{"formula": "TaHfC2", "sg": "R-3m, #166", "xc": "the Boltzmann equation for a metal (r²SCAN, scaled by Ziman's formula, with PBEsol's spin-orbit correction)", "ρph(77 K) from Ziman's formula (r2SCAN, with any SOC correction) [μΩ cm]": 2.12}
{"formula": "Al2Ta3C", "sg": "P4_132, #213", "xc": "the Boltzmann equation for a metal (r²SCAN, scaled by Ziman's formula, with PBEsol's spin-orbit correction)", "ρph(77 K) from Ziman's formula (r2SCAN, with any SOC correction) [μΩ cm]": 13.78}
{"formula": "Sn2Ti5C3", "sg": "R-3m, #166", "xc": "the Boltzmann equation for a metal (r²SCAN, scaled by Ziman's formula, with PBEsol's spin-orbit correction)", "ρph(77 K) from Ziman's formula (r2SCAN, with any SOC correction) [μΩ cm]": 1.41}
{"formula": "ordered Ta0.75Nb0.25C", "sg": "Cmmm, #65", "xc": "the Boltzmann equation for a metal (r²SCAN, scaled by Ziman's formula, with PBEsol's spin-orbit correction)", "ρph(77 K) from Ziman's formula (r2SCAN, with any SOC correction) [μΩ cm]": 3.58}
{"formula": "SnAl5Sr5", "sg": "P-6m2, #187", "xc": "the Boltzmann equation for a metal (r²SCAN, scaled by Ziman's formula, with PBEsol's spin-orbit correction)", "ρph(77 K) from Ziman's formula (r2SCAN, with any SOC correction) [μΩ cm]": 9.55}
{"formula": "AgSbTe", "sg": "C2/m, #12", "xc": "the Boltzmann equation for a metal (r²SCAN, scaled by Ziman's formula, with PBEsol's spin-orbit correction)", "ρph(77 K) from Ziman's formula (r2SCAN, with any SOC correction) [μΩ cm]": 27.44}
{"formula": "Sc10Tl4O3", "sg": "I4/mmm", "xc": "the Boltzmann equation for a metal (r²SCAN, scaled by Ziman's formula, with PBEsol's spin-orbit correction)", "ρph(77 K) from Ziman's formula (r2SCAN, with any SOC correction) [μΩ cm]": 10.92}
{"formula": "Hf6O", "sg": "R-3, #148", "xc": "the Boltzmann equation for a metal (r²SCAN, scaled by Ziman's formula, with PBEsol's spin-orbit correction)", "ρph(77 K) from Ziman's formula (r2SCAN, with any SOC correction) [μΩ cm]": 11.55}
{"formula": "NaAc3Se4", "sg": "Cmmm", "case": "spin-orbit: if heavy", "xc": "the Boltzmann equation for a metal (r²SCAN, scaled by Ziman's formula, with PBEsol's spin-orbit correction)", "ρph(77 K) from Ziman's formula (r2SCAN, with any SOC correction) [μΩ cm]": 12.71}
{"formula": "RhHfGe", "sg": "Pnma, #62", "xc": "the Boltzmann equation for a metal (r²SCAN, scaled by Ziman's formula, with PBEsol's spin-orbit correction)", "ρph(77 K) from Ziman's formula (r2SCAN, with any SOC correction) [μΩ cm]": 19.35}
{"formula": "Zr5Sb3O", "sg": "P63/mcm", "xc": "the Boltzmann equation for a metal (r²SCAN, scaled by Ziman's formula, with PBEsol's spin-orbit correction)", "ρph(77 K) from Ziman's formula (r2SCAN, with any SOC correction) [μΩ cm]": 20.43}
{"formula": "Sc3SbTe2", "sg": "Immm, #71", "xc": "the Boltzmann equation for a metal (r²SCAN, scaled by Ziman's formula, with PBEsol's spin-orbit correction)", "ρph(77 K) from Ziman's formula (r2SCAN, with any SOC correction) [μΩ cm]": 5.53}